{"compound": "a-InGaZnO4 (low density, 5.24 g/cc)", "system": "O atom (bonded to 3 In and 1 Zn at 2.10 to 2.19 Å), sample 2, generated by quenching, no defect introduced", "method": "LAK on r²SCAN geometries", "remark": "such values missed their lab check; a learned potential made the glass", "C_Q(¹⁷O) [MHz]": 2.06}